First-principles data

Cu (space group Fm-3m), pair of nitrogen and oxygen interstitials, supercell of 108 sites, pair distance 3.71 Å, 1 shared host neighbour, N with 6 and O with 6 neighbouring Cu by r2SCAN → V_rel(pair) − ΣV_rel(isolated defects) 0.3 Å3, maximum host-atom displacement 0.24 Å, q_Bader(N) -1.20 e, shortest N-Cu interatomic distance 1.84 Å, q_Bader(O) -1.14 e, shortest O-Cu interatomic distance 1.87 Å
Al (space group Fm-3m), substitutional-interstitial Mn-N pair (Mn on the Al site), 108-site supercell, pair separation 4.33 Å, 1 common host neighbor, N coordinated by 4 Al by r2SCAN → V_rel(pair) − ΣV_rel(isolated defects) 0.5 Å3, maximum host-atom displacement 0.16 Å, q_Bader(Mn) -0.33 e, shortest Mn-Al interatomic distance 2.69 Å, displacement of Mn from the ideal lattice site 0.01 Å, q_Bader(N) -2.46 e
Mo (space group Im-3m), substitutional-interstitial Ti-O pair (Ti on the Mo site), supercell of 108 sites, pair distance 1.87 Å, 4 shared host neighbours, O with 5 neighbouring Mo by r2SCAN → V_rel(pair) − ΣV_rel(isolated defects) -1.0 Å3, maximum host-atom displacement 0.31 Å, q_Bader(Ti) 1.25 e, shortest Ti-Mo interatomic distance 2.61 Å, displacement of Ti from the ideal lattice site 0.35 Å, q_Bader(O) -1.29 e